First-principles data

A15 V3Au, +2.4% equibiaxial strain in (001) / HSE06 / calculated band gap 0.0 eV; vs experiment: unstrained V3Au (A15, Pm-3n): band gap 0 eV (a metal, no gap)
CsRbZn2P2 (P-3m1) / HSE06 / calculated band gap 1.3 eV